Relaxed structures from a DFT study of the etch step (*N)SiF3 + HF(g) + HF(g) → *NH + HF(g) + SiF4(g) (HF breaking the last Si-N back bond, with a second HF as the proton's relay; once the site has reacted with 2 HF) on β-Si3N4(0001) with 6.0 F and 6.0 NH per nm²

They can include metastable forms, forms that only their symmetry keeps from distorting, and reference structures, such as a clean host or a free molecule. Many lattices were held, and may come from another functional. Learned potentials proposed many of the starting structures, and made any amorphous part.

A slab (13 F, 31 H, 60 N and 45 Si atoms), relaxed in r2SCAN+rVV10 with the first 60 atoms held:
149
Lattice="13.1581 0 0 -6.5791 11.3953 0 0 0 25" pbc="T T F"
H 10.91 0.98 6
H 6.86 1.36 6
H 1.97 1.46 6
H 4.33 4.77 6
H 0.28 5.16 6
H 8.55 5.26 6
H -2.25 8.57 6
H 6.86 8.96 6
H 1.97 9.06 6
H 4.55 1.87 6.36
H -0.66 2.73 6.36
H 9.27 3 6.36
H -2.03 5.66 6.36
H 5.92 6.52 6.36
H 2.69 6.8 6.36
H 4.55 9.46 6.36
H -0.66 10.32 6.36
H -3.89 10.6 6.36
N 8.77 0 7.2
Si 10.49 0.21 7.2
Si 7.73 1.38 7.2
Si 1.52 2.21 7.2
N -0.2 2.39 7.2
N 4.61 2.43 7.2
N 8.75 2.78 7.2
N 2.19 3.8 7.2
Si 3.91 4.01 7.2
Si 1.15 5.18 7.2
Si 8.1 6.01 7.2
N -1.97 6.22 7.2
N 6.38 6.19 7.2
N 2.17 6.58 7.2
N 8.768 7.6 7.2
Si -2.67 7.81 7.2
Si 7.73 8.98 7.2
Si 1.52 9.8 7.2
N -0.2 9.99 7.2
N 4.61 10.02 7.2
N -4.41 10.38 7.2
N 4.39 0 8.65
N 10.98 1.02 8.65
N 1.97 1.37 8.65
N 6.78 1.41 8.65
Si 5.06 1.59 8.65
Si -1.15 2.42 8.65
Si 9.25 3.59 8.65
N -2.19 3.8 8.65
N 4.41 4.82 8.65
N 0.2 5.2 8.65
N 8.55 5.17 8.65
Si -1.52 5.39 8.65
Si 5.43 6.22 8.65
Si 2.67 7.38 8.65
N 4.39 7.6 8.65
N -2.17 8.62 8.65
N 1.97 8.97 8.65
N 6.78 9 8.65
Si 5.06 9.19 8.65
Si -1.15 10.02 8.65
Si -3.91 11.18 8.65
N 8.77 0.007 10.099
Si 10.486 0.204 10.091
Si 7.739 1.392 10.092
Si 1.5 2.207 10.097
N -0.224 2.396 10.103
N 4.635 2.422 10.105
N 8.757 2.799 10.107
Si 3.914 3.998 10.101
Si 1.161 5.178 10.104
Si 8.088 6.004 10.095
N -1.938 6.217 10.111
N 6.359 6.178 10.103
N 2.176 6.59 10.103
N 8.775 7.588 10.105
Si -2.664 7.798 10.094
Si 7.744 8.976 10.09
Si 1.512 9.816 10.088
N -0.214 9.981 10.103
N 4.623 10.017 10.102
N -4.386 10.368 10.097
N 2.2 3.795 10.153
N 10.95 1.024 11.534
N 2.016 1.337 11.452
N 6.794 1.376 11.537
N 8.561 5.192 11.542
N -2.206 8.625 11.536
N 2.006 9.01 11.527
N 6.8 8.984 11.537
Si 5.075 1.573 11.561
Si -1.168 2.413 11.569
Si 9.248 3.605 11.575
N 4.367 4.833 11.562
N 0.24 5.142 11.564
Si -1.484 5.387 11.58
Si 5.42 6.226 11.566
Si 2.665 7.416 11.557
Si 5.083 9.196 11.567
Si -1.147 9.991 11.573
Si -3.895 11.175 11.563
N -2.189 3.808 11.671
N 4.388 7.607 11.661
N -2.174 11.378 11.678
H 2.091 1.919 12.278
N 4.59 2.477 12.935
N 8.695 2.742 12.948
N 6.45 6.228 12.932
N -1.977 6.299 12.94
N 2.101 6.578 12.928
N -0.131 9.928 12.948
N 4.615 10.097 12.945
Si 10.459 0.226 12.98
Si 7.729 1.352 12.979
N -0.204 2.376 12.987
Si 3.955 4.036 13.017
Si 1.152 5.185 13.032
Si 8.134 6.034 12.977
Si -2.686 7.831 12.982
Si 7.738 8.963 12.982
Si 1.554 9.812 12.98
N -4.463 10.355 12.959
N 8.768 0 13.127
N -4.377 7.612 13.136
H 0.219 1.47 13.166
N 2.288 3.947 13.513
H 6.057 6.733 13.72
H 4.701 1.968 13.806
H -0.752 2.623 13.805
H 9.124 3.033 13.819
H -1.918 5.792 13.815
H 2.513 6.886 13.803
H 4.619 9.562 13.807
H -0.601 10.148 13.819
H -3.978 10.606 13.813
F 6.761 1.335 14.249
F 0.101 5.203 14.222
F 10.913 1.032 14.28
F 4.66 4.778 14.275
F 8.615 5.204 14.25
F -2.222 8.674 14.255
F 6.77 8.926 14.251
F 2.069 9 14.253
F 2.105 1.411 14.502
Si 2.026 2.955 14.87
H 4.545 6.104 15.097
F 4.409 6.976 15.447
F 0.693 3.143 15.668
F 3.223 3.124 15.886
F 2.069 6.024 15.999
H 2.848 6.534 16.091

A slab (13 F, 31 H, 60 N and 45 Si atoms), relaxed in r2SCAN+rVV10 with the first 60 atoms held:
149
Lattice="13.1581 0 0 -6.5791 11.3953 0 0 0 25" pbc="T T F"
H 10.91 0.98 6
H 6.86 1.36 6
H 1.97 1.46 6
H 4.33 4.77 6
H 0.28 5.16 6
H 8.55 5.26 6
H -2.25 8.57 6
H 6.86 8.96 6
H 1.97 9.06 6
H 4.55 1.87 6.36
H -0.66 2.73 6.36
H 9.27 3 6.36
H -2.03 5.66 6.36
H 5.92 6.52 6.36
H 2.69 6.8 6.36
H 4.55 9.46 6.36
H -0.66 10.32 6.36
H -3.89 10.6 6.36
N 8.77 0 7.2
Si 10.49 0.21 7.2
Si 7.73 1.38 7.2
Si 1.52 2.21 7.2
N -0.2 2.39 7.2
N 4.61 2.43 7.2
N 8.75 2.78 7.2
N 2.19 3.8 7.2
Si 3.91 4.01 7.2
Si 1.15 5.18 7.2
Si 8.1 6.01 7.2
N -1.97 6.22 7.2
N 6.38 6.19 7.2
N 2.17 6.58 7.2
N 8.768 7.6 7.2
Si -2.67 7.81 7.2
Si 7.73 8.98 7.2
Si 1.52 9.8 7.2
N -0.2 9.99 7.2
N 4.61 10.02 7.2
N -4.41 10.38 7.2
N 4.39 0 8.65
N 10.98 1.02 8.65
N 1.97 1.37 8.65
N 6.78 1.41 8.65
Si 5.06 1.59 8.65
Si -1.15 2.42 8.65
Si 9.25 3.59 8.65
N -2.19 3.8 8.65
N 4.41 4.82 8.65
N 0.2 5.2 8.65
N 8.55 5.17 8.65
Si -1.52 5.39 8.65
Si 5.43 6.22 8.65
Si 2.67 7.38 8.65
N 4.39 7.6 8.65
N -2.17 8.62 8.65
N 1.97 8.97 8.65
N 6.78 9 8.65
Si 5.06 9.19 8.65
Si -1.15 10.02 8.65
Si -3.91 11.18 8.65
N 8.775 0.013 10.103
Si 10.493 0.207 10.095
Si 7.738 1.395 10.092
Si 1.502 2.205 10.1
N -0.221 2.407 10.097
N 4.635 2.42 10.099
N 8.753 2.802 10.106
Si 3.921 3.996 10.113
Si 1.162 5.177 10.102
Si 8.088 6.005 10.094
N -1.937 6.22 10.108
N 6.357 6.182 10.106
N 2.173 6.59 10.103
N 8.775 7.587 10.106
Si -2.666 7.8 10.094
Si 7.74 8.971 10.091
Si 1.516 9.823 10.085
N -0.21 9.981 10.1
N 4.623 10.017 10.103
N -4.385 10.357 10.092
N 2.203 3.797 10.18
N 2.014 1.323 11.442
N 10.968 1.031 11.536
N 6.788 1.382 11.534
Si 5.069 1.552 11.544
N 8.568 5.2 11.539
N -2.196 8.617 11.537
N 2.008 9.021 11.524
N 6.796 8.972 11.537
Si -1.16 2.427 11.567
Si 9.239 3.607 11.574
N 4.39 4.819 11.586
N 0.228 5.139 11.561
Si -1.507 5.386 11.575
Si 5.423 6.234 11.574
Si 2.651 7.425 11.555
Si 5.079 9.195 11.572
Si -1.142 9.986 11.571
Si -3.899 11.162 11.557
N -2.201 3.81 11.662
N 4.375 7.604 11.666
N -2.177 11.363 11.661
H 2.095 1.853 12.301
N 4.525 2.424 12.91
N 8.683 2.752 12.946
N 6.455 6.224 12.931
N -1.974 6.297 12.944
N 2.043 6.602 12.921
N -0.125 9.938 12.946
N 4.612 10.102 12.944
Si 10.469 0.239 12.983
Si 7.721 1.359 12.983
N -0.166 2.499 12.96
Si 1.097 5.209 13.031
Si 8.135 6.038 12.978
Si -2.684 7.834 12.986
Si 7.734 8.961 12.987
Si 1.561 9.828 12.978
N -4.468 10.354 12.954
N 8.775 0.016 13.125
Si 4.082 4.018 13.063
N -4.373 7.613 13.134
H 0.343 1.653 13.192
H 4.4 1.848 13.737
H -0.696 2.746 13.79
H 9.113 3.04 13.818
N 2.407 4.151 13.819
H -1.985 5.764 13.806
H 6.008 6.509 13.796
H 2.436 6.934 13.801
H 4.631 9.579 13.814
H -0.595 10.176 13.812
H -4.08 10.699 13.826
F 6.75 1.34 14.243
F 2.192 1.637 14.225
F 2.077 9.01 14.244
F 10.939 1.061 14.262
F 4.804 4.716 14.298
F 0.105 5.194 14.272
F 8.621 5.21 14.25
F -2.21 8.668 14.259
F 6.775 8.939 14.26
H 2.671 4.948 14.426
Si 2.072 2.942 15.25
F 0.621 2.468 15.718
F 2.891 6.509 15.729
F 3.45 2.533 15.955
H 2.534 5.757 16.187
F 1.932 4.291 16.253

A slab (13 F, 31 H, 60 N and 45 Si atoms), relaxed in r2SCAN+rVV10 with the first 60 atoms held:
149
Lattice="13.1581 0 0 -6.5791 11.3953 0 0 0 25" pbc="T T F"
H 10.91 0.98 6
H 6.86 1.36 6
H 1.97 1.46 6
H 4.33 4.77 6
H 0.28 5.16 6
H 8.55 5.26 6
H -2.25 8.57 6
H 6.86 8.96 6
H 1.97 9.06 6
H 4.55 1.87 6.36
H -0.66 2.73 6.36
H 9.27 3 6.36
H -2.03 5.66 6.36
H 5.92 6.52 6.36
H 2.69 6.8 6.36
H 4.55 9.46 6.36
H -0.66 10.32 6.36
H -3.89 10.6 6.36
N 8.77 0 7.2
Si 10.49 0.21 7.2
Si 7.73 1.38 7.2
Si 1.52 2.21 7.2
N -0.2 2.39 7.2
N 4.61 2.43 7.2
N 8.75 2.78 7.2
N 2.19 3.8 7.2
Si 3.91 4.01 7.2
Si 1.15 5.18 7.2
Si 8.1 6.01 7.2
N -1.97 6.22 7.2
N 6.38 6.19 7.2
N 2.17 6.58 7.2
N 8.768 7.6 7.2
Si -2.67 7.81 7.2
Si 7.73 8.98 7.2
Si 1.52 9.8 7.2
N -0.2 9.99 7.2
N 4.61 10.02 7.2
N -4.41 10.38 7.2
N 4.39 0 8.65
N 10.98 1.02 8.65
N 1.97 1.37 8.65
N 6.78 1.41 8.65
Si 5.06 1.59 8.65
Si -1.15 2.42 8.65
Si 9.25 3.59 8.65
N -2.19 3.8 8.65
N 4.41 4.82 8.65
N 0.2 5.2 8.65
N 8.55 5.17 8.65
Si -1.52 5.39 8.65
Si 5.43 6.22 8.65
Si 2.67 7.38 8.65
N 4.39 7.6 8.65
N -2.17 8.62 8.65
N 1.97 8.97 8.65
N 6.78 9 8.65
Si 5.06 9.19 8.65
Si -1.15 10.02 8.65
Si -3.91 11.18 8.65
N 8.772 0.005 10.099
Si 10.488 0.203 10.091
Si 7.739 1.39 10.091
Si 1.504 2.211 10.094
N -0.223 2.394 10.105
N 4.633 2.417 10.108
N 8.755 2.8 10.107
N 2.198 3.797 10.132
Si 3.916 3.999 10.106
Si 1.161 5.178 10.098
Si 8.091 6.007 10.093
N -1.95 6.217 10.107
N 6.364 6.187 10.105
N 2.176 6.59 10.103
N -4.383 7.592 10.107
Si -2.667 7.799 10.092
Si 7.741 8.977 10.092
Si 1.514 9.814 10.088
N -0.213 9.979 10.103
N 4.624 10.015 10.105
N -4.391 10.372 10.1
N 10.949 1.028 11.533
N 2.027 1.342 11.454
N 6.796 1.37 11.536
N 0.22 5.17 11.549
N 8.579 5.201 11.539
N -2.198 8.618 11.539
N 2.008 9.005 11.527
N 6.802 8.984 11.543
Si 5.079 1.574 11.567
Si -1.164 2.414 11.572
Si 9.246 3.605 11.574
N 4.385 4.823 11.558
Si -1.497 5.389 11.573
Si 5.423 6.209 11.571
Si 2.668 7.41 11.559
Si 5.083 9.188 11.569
Si -1.143 9.989 11.574
Si -3.892 11.174 11.563
N -2.192 3.806 11.679
N 4.39 7.599 11.669
N -2.172 11.372 11.686
H 2.257 1.973 12.214
N 4.593 2.465 12.945
N 8.689 2.745 12.947
N 6.453 6.185 12.937
N 2.092 6.576 12.934
N -0.126 9.923 12.95
N 4.619 10.098 12.943
Si 10.46 0.225 12.974
Si 7.73 1.349 12.978
N -0.19 2.39 12.982
Si 3.958 4.032 13.029
Si 1.164 5.162 12.985
Si 8.134 6.031 12.977
N -1.962 6.296 12.953
Si -2.682 7.825 12.982
Si 7.735 8.959 12.989
Si 1.56 9.808 12.979
N -4.466 10.363 12.971
H 0.354 1.538 13.084
N -4.374 7.61 13.138
N 2.191 11.393 13.123
N 2.28 3.928 13.299
H 4.691 1.956 13.816
H -0.738 2.522 13.825
H 9.12 3.034 13.817
H 1.927 3.101 13.762
H -2.007 5.747 13.804
H 5.988 6.412 13.808
H 2.6 6.803 13.782
H 4.646 9.577 13.812
H -0.592 10.169 13.815
H -3.893 10.529 13.792
F 10.91 1.03 14.277
F 6.771 1.324 14.255
F 4.559 4.822 14.281
F 0.188 5.144 14.282
F 8.634 5.209 14.253
F -2.226 8.678 14.255
F 6.771 8.927 14.26
F 2.078 9.002 14.255
F 1.915 1.435 15.229
H 0.917 4.422 15.676
F -0.418 1.972 16.171
F 1.397 3.962 16.335
Si 0.924 1.218 16.434
F -5.964 11.08 16.479
F 1.584 1.625 17.782

A slab (13 F, 31 H, 60 N and 45 Si atoms), relaxed in r2SCAN+rVV10 with the first 60 atoms held:
149
Lattice="13.1581 0 0 -6.5791 11.3953 0 0 0 25" pbc="T T F"
H 10.91 0.98 6
H 6.86 1.36 6
H 1.97 1.46 6
H 4.33 4.77 6
H 0.28 5.16 6
H 8.55 5.26 6
H -2.25 8.57 6
H 6.86 8.96 6
H 1.97 9.06 6
H 4.55 1.87 6.36
H -0.66 2.73 6.36
H 9.27 3 6.36
H -2.03 5.66 6.36
H 5.92 6.52 6.36
H 2.69 6.8 6.36
H 4.55 9.46 6.36
H -0.66 10.32 6.36
H -3.89 10.6 6.36
N 8.77 0 7.2
Si 10.49 0.21 7.2
Si 7.73 1.38 7.2
Si 1.52 2.21 7.2
N -0.2 2.39 7.2
N 4.61 2.43 7.2
N 8.75 2.78 7.2
N 2.19 3.8 7.2
Si 3.91 4.01 7.2
Si 1.15 5.18 7.2
Si 8.1 6.01 7.2
N -1.97 6.22 7.2
N 6.38 6.19 7.2
N 2.17 6.58 7.2
N 8.768 7.6 7.2
Si -2.67 7.81 7.2
Si 7.73 8.98 7.2
Si 1.52 9.8 7.2
N -0.2 9.99 7.2
N 4.61 10.02 7.2
N -4.41 10.38 7.2
N 4.39 0 8.65
N 10.98 1.02 8.65
N 1.97 1.37 8.65
N 6.78 1.41 8.65
Si 5.06 1.59 8.65
Si -1.15 2.42 8.65
Si 9.25 3.59 8.65
N -2.19 3.8 8.65
N 4.41 4.82 8.65
N 0.2 5.2 8.65
N 8.55 5.17 8.65
Si -1.52 5.39 8.65
Si 5.43 6.22 8.65
Si 2.67 7.38 8.65
N 4.39 7.6 8.65
N -2.17 8.62 8.65
N 1.97 8.97 8.65
N 6.78 9 8.65
Si 5.06 9.19 8.65
Si -1.15 10.02 8.65
Si -3.91 11.18 8.65
N 8.771 0.007 10.1
Si 10.487 0.202 10.092
Si 7.739 1.393 10.092
Si 1.501 2.207 10.096
N -0.224 2.397 10.104
N 4.632 2.421 10.103
N 8.759 2.799 10.109
Si 3.913 3.999 10.102
Si 1.161 5.181 10.105
Si 8.089 6.003 10.096
N -1.937 6.215 10.113
N 6.36 6.175 10.104
N 2.173 6.592 10.1
N 8.775 7.587 10.105
Si -2.665 7.796 10.094
Si 7.743 8.975 10.091
Si 1.512 9.816 10.088
N -0.214 9.981 10.102
N 4.625 10.018 10.101
N -4.388 10.368 10.096
N 2.197 3.796 10.156
N 10.953 1.019 11.54
N 2.016 1.335 11.451
N 6.792 1.377 11.536
N 8.566 5.195 11.545
Si 2.675 7.423 11.547
N -2.204 8.619 11.537
N 1.999 9.008 11.528
N 6.803 8.986 11.54
Si 5.073 1.571 11.557
Si -1.166 2.407 11.57
Si 9.248 3.607 11.577
N 4.364 4.831 11.561
N 0.243 5.16 11.575
Si -1.487 5.388 11.583
Si 5.42 6.223 11.568
N 4.392 7.608 11.636
Si 5.085 9.194 11.567
Si -1.15 9.989 11.57
Si -3.894 11.171 11.56
N -2.185 3.805 11.679
N -2.176 11.375 11.671
H 2.137 1.929 12.262
N 4.575 2.47 12.929
N 8.694 2.741 12.947
N 6.438 6.208 12.937
N -1.972 6.297 12.948
N 2.144 6.584 12.929
N -0.139 9.932 12.945
N 4.605 10.083 12.948
Si 10.456 0.214 12.982
Si 7.729 1.35 12.977
N -0.193 2.352 12.993
Si 3.969 4.042 13.025
Si 1.168 5.218 13.027
Si 8.118 6.032 12.982
Si -2.692 7.826 12.982
Si 7.735 8.961 12.989
Si 1.545 9.808 12.983
N -4.456 10.351 12.956
H 0.224 1.433 13.126
N -4.381 7.606 13.137
N 2.185 11.392 13.128
N 2.277 3.952 13.502
H 4.715 1.966 13.798
H -0.773 2.536 13.806
H 9.119 3.033 13.82
H -1.953 5.775 13.816
H 5.977 6.568 13.77
H 2.692 6.828 13.752
H 4.581 9.527 13.799
H -0.61 10.148 13.816
H -3.952 10.586 13.804
F 6.759 1.338 14.249
F 10.909 1.026 14.281
F 4.629 4.762 14.29
F 8.61 5.203 14.256
F 0.166 5.273 14.266
F -2.228 8.672 14.255
F 2.033 9.004 14.265
F 6.787 8.951 14.266
F 2.185 1.417 14.548
Si 1.96 2.957 14.828
F 4.386 7.422 14.933
F 0.612 3.094 15.613
H 4.188 6.818 15.635
F 3.078 3.257 15.946
H 3.653 4.849 16.389
F 3.7 5.727 16.721

A slab (13 F, 31 H, 60 N and 45 Si atoms), relaxed in r2SCAN+rVV10 with the first 60 atoms held:
149
Lattice="13.1581 0 0 -6.5791 11.3953 0 0 0 25" pbc="T T F"
H 10.91 0.98 6
H 6.86 1.36 6
H 1.97 1.46 6
H 4.33 4.77 6
H 0.28 5.16 6
H 8.55 5.26 6
H -2.25 8.57 6
H 6.86 8.96 6
H 1.97 9.06 6
H 4.55 1.87 6.36
H -0.66 2.73 6.36
H 9.27 3 6.36
H -2.03 5.66 6.36
H 5.92 6.52 6.36
H 2.69 6.8 6.36
H 4.55 9.46 6.36
H -0.66 10.32 6.36
H -3.89 10.6 6.36
N 8.77 0 7.2
Si 10.49 0.21 7.2
Si 7.73 1.38 7.2
Si 1.52 2.21 7.2
N -0.2 2.39 7.2
N 4.61 2.43 7.2
N 8.75 2.78 7.2
N 2.19 3.8 7.2
Si 3.91 4.01 7.2
Si 1.15 5.18 7.2
Si 8.1 6.01 7.2
N -1.97 6.22 7.2
N 6.38 6.19 7.2
N 2.17 6.58 7.2
N 8.768 7.6 7.2
Si -2.67 7.81 7.2
Si 7.73 8.98 7.2
Si 1.52 9.8 7.2
N -0.2 9.99 7.2
N 4.61 10.02 7.2
N -4.41 10.38 7.2
N 4.39 0 8.65
N 10.98 1.02 8.65
N 1.97 1.37 8.65
N 6.78 1.41 8.65
Si 5.06 1.59 8.65
Si -1.15 2.42 8.65
Si 9.25 3.59 8.65
N -2.19 3.8 8.65
N 4.41 4.82 8.65
N 0.2 5.2 8.65
N 8.55 5.17 8.65
Si -1.52 5.39 8.65
Si 5.43 6.22 8.65
Si 2.67 7.38 8.65
N 4.39 7.6 8.65
N -2.17 8.62 8.65
N 1.97 8.97 8.65
N 6.78 9 8.65
Si 5.06 9.19 8.65
Si -1.15 10.02 8.65
Si -3.91 11.18 8.65
N 8.77 0.006 10.099
Si 10.485 0.204 10.09
Si 7.738 1.391 10.092
Si 1.5 2.207 10.097
N -0.224 2.395 10.103
N 4.634 2.422 10.105
N 8.756 2.799 10.107
Si 3.912 3.998 10.099
Si 1.161 5.178 10.104
Si 8.09 6.005 10.094
N -1.938 6.218 10.111
N 6.36 6.178 10.104
N 2.175 6.591 10.104
N -4.382 7.589 10.105
Si -2.664 7.798 10.094
Si 7.744 8.976 10.09
Si 1.512 9.815 10.089
N -0.214 9.982 10.104
N 4.623 10.018 10.102
N -4.387 10.369 10.098
N 2.198 3.795 10.151
N 10.947 1.028 11.532
N 2.015 1.337 11.453
N 6.792 1.376 11.537
N 8.571 5.194 11.538
N -2.205 8.626 11.536
N 2.007 9.008 11.527
N 6.8 8.978 11.536
Si 5.074 1.576 11.563
Si -1.167 2.413 11.569
Si 9.249 3.604 11.573
N 4.362 4.835 11.556
N 0.238 5.141 11.564
Si -1.486 5.387 11.58
Si 5.421 6.223 11.566
Si 2.665 7.414 11.562
Si 5.083 9.195 11.566
Si -1.148 9.993 11.575
Si -3.897 11.174 11.566
N -2.189 3.807 11.672
N 4.389 7.606 11.664
N -2.176 11.38 11.684
H 2.101 1.926 12.273
N 4.595 2.488 12.938
N 8.693 2.743 12.946
N 6.454 6.202 12.928
N -1.974 6.299 12.942
N 2.105 6.574 12.931
N -0.13 9.927 12.949
N 4.62 10.104 12.941
Si 10.457 0.229 12.977
Si 7.729 1.352 12.978
N -0.206 2.37 12.99
Si 3.952 4.046 13.014
Si 1.152 5.186 13.029
Si 8.137 6.029 12.975
Si -2.686 7.83 12.982
Si 7.734 8.954 12.982
Si 1.555 9.811 12.98
N -4.468 10.35 12.959
N 8.767 0 13.125
N -4.376 7.607 13.136
H 0.217 1.461 13.159
N 2.279 3.933 13.49
H 4.692 1.971 13.805
H -0.761 2.603 13.807
H 9.127 3.03 13.816
H -1.915 5.791 13.817
H 6.019 6.565 13.768
H 2.522 6.846 13.817
H 4.641 9.581 13.809
H -0.6 10.146 13.821
H -3.979 10.598 13.812
F 0.115 5.21 14.233
F 10.908 1.033 14.28
F 6.764 1.336 14.251
F 4.628 4.829 14.257
F 8.614 5.202 14.254
F -2.224 8.674 14.255
F 6.764 8.915 14.251
F 2.075 9.002 14.25
F 2.109 1.397 14.494
Si 2.02 2.944 14.844
F 0.705 3.13 15.668
F 3.235 3.127 15.847
F 2.309 6.094 15.856
H 4.778 5.051 15.953
H 3.104 5.98 16.348
F 4.653 5.554 16.735

A slab (13 F, 31 H, 60 N and 45 Si atoms), relaxed in r2SCAN+rVV10 with the first 60 atoms held:
149
Lattice="13.1581 0 0 -6.5791 11.3953 0 0 0 25" pbc="T T F"
H 10.91 0.98 6
H 6.86 1.36 6
H 1.97 1.46 6
H 4.33 4.77 6
H 0.28 5.16 6
H 8.55 5.26 6
H -2.25 8.57 6
H 6.86 8.96 6
H 1.97 9.06 6
H 4.55 1.87 6.36
H -0.66 2.73 6.36
H 9.27 3 6.36
H -2.03 5.66 6.36
H 5.92 6.52 6.36
H 2.69 6.8 6.36
H 4.55 9.46 6.36
H -0.66 10.32 6.36
H -3.89 10.6 6.36
N 8.77 0 7.2
Si 10.49 0.21 7.2
Si 7.73 1.38 7.2
Si 1.52 2.21 7.2
N -0.2 2.39 7.2
N 4.61 2.43 7.2
N 8.75 2.78 7.2
N 2.19 3.8 7.2
Si 3.91 4.01 7.2
Si 1.15 5.18 7.2
Si 8.1 6.01 7.2
N -1.97 6.22 7.2
N 6.38 6.19 7.2
N 2.17 6.58 7.2
N 8.768 7.6 7.2
Si -2.67 7.81 7.2
Si 7.73 8.98 7.2
Si 1.52 9.8 7.2
N -0.2 9.99 7.2
N 4.61 10.02 7.2
N -4.41 10.38 7.2
N 4.39 0 8.65
N 10.98 1.02 8.65
N 1.97 1.37 8.65
N 6.78 1.41 8.65
Si 5.06 1.59 8.65
Si -1.15 2.42 8.65
Si 9.25 3.59 8.65
N -2.19 3.8 8.65
N 4.41 4.82 8.65
N 0.2 5.2 8.65
N 8.55 5.17 8.65
Si -1.52 5.39 8.65
Si 5.43 6.22 8.65
Si 2.67 7.38 8.65
N 4.39 7.6 8.65
N -2.17 8.62 8.65
N 1.97 8.97 8.65
N 6.78 9 8.65
Si 5.06 9.19 8.65
Si -1.15 10.02 8.65
Si -3.91 11.18 8.65
N 8.771 0.007 10.099
Si 10.486 0.204 10.091
Si 7.739 1.392 10.092
Si 1.5 2.207 10.097
N -0.225 2.396 10.103
N 4.635 2.422 10.106
N 8.757 2.799 10.107
Si 3.915 3.998 10.101
Si 1.161 5.178 10.104
Si 8.088 6.004 10.095
N -1.938 6.217 10.111
N 6.359 6.178 10.102
N 2.175 6.59 10.102
N 8.775 7.588 10.106
Si -2.664 7.798 10.094
Si 7.744 8.976 10.09
Si 1.512 9.816 10.088
N -0.214 9.981 10.103
N 4.623 10.017 10.102
N -4.385 10.368 10.097
N 2.2 3.795 10.154
N 10.951 1.024 11.535
N 2.016 1.337 11.452
N 6.794 1.375 11.537
N 8.56 5.192 11.541
N -2.204 8.625 11.536
N 2.005 9.009 11.527
N 6.801 8.984 11.537
Si 5.076 1.574 11.562
Si -1.168 2.413 11.569
Si 9.247 3.605 11.575
N 4.368 4.834 11.561
N 0.24 5.142 11.565
Si -1.485 5.387 11.58
Si 5.421 6.226 11.565
Si 2.665 7.416 11.556
Si 5.083 9.196 11.567
Si -1.147 9.991 11.573
Si -3.894 11.175 11.563
N -2.19 3.808 11.67
N 4.388 7.607 11.659
N -2.174 11.378 11.679
H 2.091 1.919 12.278
N 4.592 2.479 12.936
N 8.695 2.742 12.947
N 6.45 6.229 12.931
N -1.977 6.298 12.941
N 2.102 6.578 12.927
N -0.131 9.928 12.949
N 4.614 10.096 12.945
Si 10.46 0.225 12.981
Si 7.73 1.351 12.979
N -0.206 2.379 12.989
Si 3.956 4.037 13.016
Si 1.152 5.185 13.033
Si 8.134 6.034 12.977
Si -2.686 7.831 12.983
Si 7.738 8.963 12.982
Si 1.554 9.811 12.98
N -4.461 10.354 12.958
N 8.768 -0.001 13.128
N -4.377 7.611 13.137
H 0.215 1.472 13.169
N 2.287 3.946 13.508
H 6.06 6.74 13.716
H 4.707 1.973 13.808
H -0.756 2.626 13.806
H 9.125 3.032 13.819
H -1.923 5.789 13.815
H 2.52 6.886 13.8
H 4.618 9.559 13.807
H -0.602 10.149 13.819
H -3.977 10.607 13.812
F 6.763 1.335 14.249
F 0.105 5.207 14.227
F 10.913 1.032 14.28
F 4.655 4.784 14.275
F 8.613 5.203 14.251
F -2.221 8.673 14.255
F 6.77 8.927 14.251
F 2.068 8.999 14.254
F 2.089 1.403 14.486
Si 2.029 2.946 14.86
H 4.517 6.144 15.028
F 4.382 7.033 15.334
F 0.707 3.144 15.673
F 3.242 3.097 15.858
F 2.09 6.042 16.041
H 2.844 6.592 16.087
